First-principles data

Within r2SCAN+rVV10, BaAs2 [#7] is found to have a negative of the reaction energy for O2 uptake of 6.48 eV per molecule and a first-step gravimetric O2 capacity of 4.8 %.